Task: estimate the SevenNet-0 (machine-learned potential) result for Sr5SnSe6 (strontium tin selenide) (space group C2/m, #12).
Answer: isotropic shear modulus μ (Hill approximation) 20.30 GPa, Hill Young's modulus EH 52.22 GPa, polycrystalline Poisson's ratio ν (Hill average) 0.286, longitudinal wave speed cL in a polycrystal 3.834 km/s, shear sound speed (polycrystalline) 2.099 km/s and θD^el 221.9 K